{"compound": "M'-YTaO4", "space_group": "P2/c", "system": "+1.2% shear strain between [010] and [001]", "method": "PET-OMAD-S+D3(BJ) (machine-learned potential)", "E(ε) − E(0) [meV per atom]": 0.326, "shear stress component [GPa]": 0.736}
{"compound": "V4Ag3CuO12", "space_group": "Immm", "system": "-1.5% biaxial strain in the (001) plane", "method": "PBEsol", "E(ε) − E(0) [meV per atom]": 6.439, "mean in-plane stress (negative in compression) [GPa]": -6.641}
{"compound": "Ga2Pd4Mg3", "space_group": "P-3m1", "system": "+2.4% biaxial strain in the (0001) plane", "method": "SOGGA", "remark": "doubtful", "E(ε) − E(0) [meV per atom]": 12.78}
{"compound": "Cd3SnTe4", "space_group": "Pm-3m", "system": "+1.5% shear strain between [110] and [001]", "method": "CHGNet 0.3.0 (machine-learned potential)", "E(ε) − E(0) [meV per atom]": 0.146, "shear stress component [GPa]": 0.097}
{"compound": "Pt2MoSe5Te", "space_group": "Cm", "system": "-0.75% uniaxial strain along [010]", "method": "rev-vdW-DF2", "E(ε) − E(0) [meV per atom]": 0.409, "σ_uniaxial (tensile > 0) [GPa]": -0.732}
{"compound": "ZnPd2Pt5", "space_group": "I4/mmm", "system": "+2.4% biaxial strain in the (100) plane", "method": "PET-OMAD-S (machine-learned potential)", "E(ε) − E(0) [meV per atom]": 8.979, "mean in-plane stress (negative in compression) [GPa]": 3.803}
{"compound": "Cu2Sc2Ba3O5S2", "space_group": "I4/mmm", "system": "-0.5% biaxial strain in the (110) plane", "method": "MACE-MPA-0 (machine-learned potential)", "E(ε) − E(0) [meV per atom]": 0.427, "mean in-plane stress (negative in compression) [GPa]": -0.800}
{"compound": "Ge2S3Te", "system": "isolated sheet, +0.8% biaxial strain in its plane", "method": "PET-OMAD-S (machine-learned potential)", "E(ε) − E(0) [meV per atom]": 1.417, "mean in-plane 2D stress (positive = tensile) [N/m]": 0.800}
{"compound": "Ni4Pt3Mn", "space_group": "P4/mmm", "system": "+1% biaxial strain in the (001) plane, other dimensions held", "method": "PET-OMat-S (machine-learned potential)", "remark": "not the ground state", "E(ε) − E(0) [meV per atom]": 3.488, "mean in-plane stress (negative in compression) [GPa]": 4.203}
{"compound": "PbMgSn3Se2Te3", "space_group": "Amm2", "system": "+1% biaxial strain in the (001) plane, other dimensions held", "method": "r2SCAN", "remark": "doubtful", "E(ε) − E(0) [meV per atom]": 2.132}
{"compound": "Hg3Cd5S8", "space_group": "P3m1", "system": "+1.6% biaxial strain in the (11-20) plane", "method": "PET-OMat-S+D3(BJ) (machine-learned potential)", "E(ε) − E(0) [meV per atom]": 2.936, "mean in-plane stress (negative in compression) [GPa]": 1.183}
{"compound": "AlGaRh2Fe2Ti2", "space_group": "P-4m2", "system": "+4.5% shear strain between [100] and [001]", "method": "PET-OMat-S+D3(BJ) (machine-learned potential)", "E(ε) − E(0) [meV per atom]": 9.655, "shear stress component [GPa]": 5.353}
{"compound": "PuNaKCl6", "space_group": "Cm", "system": "+2% biaxial strain in the (001) plane", "method": "MACE-MPA-0 (machine-learned potential)", "E(ε) − E(0) [meV per atom]": 0.866, "mean in-plane stress (negative in compression) [GPa]": 0.203}
{"compound": "AgCo4Ni3", "space_group": "P3m1", "system": "-1.5% biaxial strain in the (0001) plane", "method": "EAM (force field)", "E(ε) − E(0) [meV per atom]": 5.219, "mean in-plane stress (negative in compression) [GPa]": -4.871}
{"compound": "Al4RuRh2", "space_group": "R3m", "system": "+1% biaxial strain in the (0001) plane", "method": "PBEsol", "E(ε) − E(0) [meV per atom]": 2.738, "mean in-plane stress (negative in compression) [GPa]": 3.035}
{"compound": "monoclinic ZrO2", "space_group": "P2_1/c", "system": "+3% shear strain between [010] and [100]", "method": "PBEsol", "E(ε) − E(0) [meV per atom]": 4.284, "shear stress component [GPa]": 3.923}
{"compound": "Cr3Ge", "space_group": "Pm-3n", "system": "-1.5% biaxial strain in the (111) plane", "method": "r2SCAN", "E(ε) − E(0) [meV per atom]": 8.266, "mean in-plane stress (negative in compression) [GPa]": -7.615}
{"compound": "Au", "space_group": "Fm-3m", "system": "+2.4% uniaxial strain along [110], other dimensions held", "method": "MS1", "remark": "doubtful: the k-mesh, or the interpolation on it, may be too coarse", "E(ε) − E(0) [meV per atom]": 4.150, "σ_uniaxial (tensile > 0) [GPa]": 3.323}
{"compound": "LaSO", "space_group": "Cmce", "system": "+1.2% shear strain between [100] and [001]", "method": "PET-MAD-S 1.6 (machine-learned potential)", "E(ε) − E(0) [meV per atom]": 0.257, "shear stress component [GPa]": 0.335}
{"compound": "Co3PdSiGe3", "space_group": "Cm", "system": "-2.4% biaxial strain in the (100) plane", "method": "MACE-MPA-0 (machine-learned potential)", "E(ε) − E(0) [meV per atom]": 10.29, "mean in-plane stress (negative in compression) [GPa]": -5.111}
{"compound": "TlAgRb2F6", "space_group": "C2/m", "system": "+1% uniaxial strain along [100]", "method": "r2SCAN", "E(ε) − E(0) [meV per atom]": 0.107, "σ_uniaxial (tensile > 0) [GPa]": 0.275}
{"compound": "Ag2Au4Y", "space_group": "I4/mmm", "system": "+2% biaxial strain in the (001) plane", "method": "PET-MAD-S 1.6 (machine-learned potential)", "E(ε) − E(0) [meV per atom]": 8.101, "mean in-plane stress (negative in compression) [GPa]": 3.392}
{"compound": "Al2GaSc3N6", "space_group": "Cm", "system": "+0.8% uniaxial strain along [001]", "method": "PET-MAD-S 1.6+D3(BJ) (machine-learned potential)", "E(ε) − E(0) [meV per atom]": 0.608, "σ_uniaxial (tensile > 0) [GPa]": 2.070}
{"compound": "TaGeNi12Ga2", "space_group": "I4/mmm", "system": "-1.5% biaxial strain in the (001) plane", "method": "PET-MAD-S 1.6 (machine-learned potential)", "E(ε) − E(0) [meV per atom]": 4.472, "mean in-plane stress (negative in compression) [GPa]": -4.377}
{"compound": "PtZr3S6Se2", "space_group": "P3m1", "system": "-4.5% biaxial strain in the (0001) plane, other dimensions held", "method": "rev-vdW-DF2", "E(ε) − E(0) [meV per atom]": 50.94, "mean in-plane stress (negative in compression) [GPa]": -8.453}
{"compound": "Ti7Bi", "space_group": "I4/mmm", "system": "+3% biaxial strain in the (110) plane", "method": "PBEsol", "E(ε) − E(0) [meV per atom]": 22.14, "mean in-plane stress (negative in compression) [GPa]": 6.557}
{"compound": "AuSrO2", "space_group": "C2/m", "system": "-1% uniaxial strain along [010]", "method": "r2SCAN", "E(ε) − E(0) [meV per atom]": 0.859, "σ_uniaxial (tensile > 0) [GPa]": -1.554}
{"compound": "Na2UO4", "space_group": "Pbam", "system": "+1.5% shear strain between [100] and [010]", "method": "PET-OMat-S (machine-learned potential)", "E(ε) − E(0) [meV per atom]": 0.254, "shear stress component [GPa]": 0.387}
{"compound": "Cu6Pd2AuPt3", "space_group": "I4mm", "system": "-1.5% biaxial strain in the (100) plane", "method": "PET-OMat-S (machine-learned potential)", "E(ε) − E(0) [meV per atom]": 3.991, "mean in-plane stress (negative in compression) [GPa]": -3.197}
{"compound": "fcc Ar", "system": "+0.8% biaxial strain in the (111) plane", "method": "PET-OMat-S+D3(BJ) (machine-learned potential)", "E(ε) − E(0) [meV per atom]": 0.031, "mean in-plane stress (negative in compression) [GPa]": 0.036}
{"compound": "Zn2SSe", "space_group": "Cm", "system": "+0.5% uniaxial strain along [100]", "method": "MACE-MPA-0 (machine-learned potential)", "E(ε) − E(0) [meV per atom]": 0.142, "σ_uniaxial (tensile > 0) [GPa]": 0.412}
{"compound": "Li2Au2SeS", "space_group": "C2/m", "system": "-0.5% biaxial strain in the (010) plane", "method": "PBEsol", "E(ε) − E(0) [meV per atom]": 0.165, "mean in-plane stress (negative in compression) [GPa]": -0.191}